First-principles data

Within r2SCAN, K$_3$InBr$_4$ (I4/mmm, tetragonal) is found to have a reciprocal of the direction-averaged inverse hole effective mass of 0.428 m_e. Within r2SCAN, LiCdInTeSe$_2$ (P1, triclinic) is found to have a reciprocal of the direction-averaged inverse hole effective mass of 0.384 m_e, an isotropic shear modulus μ (Hill approximation) of 14.12 GPa, a Young's modulus (Voigt–Reuss–Hill average) of 37.22 GPa, a formation energy referenced to the Cm phases of LiCdInSe$_3$ and LiCdInTe$_3$ of 1.345 meV per atom, a Poisson's ratio (Hill) of 0.318 and a speed of sound (longitudinal, polycrystalline) of 3.278 km/s.